Formula & System & Method & Remark & Result \\
\hline
decomposition of adsorbed CH₂NH to adsorbed CH₂ and adsorbed NH on Al/Sc-terminated Al₃Sc(111) & - & optB88-vdW//rev-vdW-DF2 & the same calculation in rev-vdW-DF2 missed its lab check & intrinsic activation energy of the surface step, from the adsorbed reactant 0.98 eV; E_TS − E(gas-phase reactant) -1.14 eV \\
elementary step HCOOH* → CHOH* + O* on CH₂CHCH₂-covered Rh(111) with 3.0 preadsorbed CH₂CHCH₂ per nm² & supercell area of 1.01 nm² & RPBE//rev-vdW-DF2 & the reactant is unbound in this method, so this means little & intrinsic activation energy of the surface step, from the adsorbed reactant 1.13 eV \\